| Formula | Symmetry | Method | Result |
|---|---|---|---|
| (211)-oriented A15 Nb₃Te surface | - | r2SCAN | work function 3.72 eV |
| Ba₂O₂F₂ | C2/m | r2SCAN | bulk modulus 67 GPa |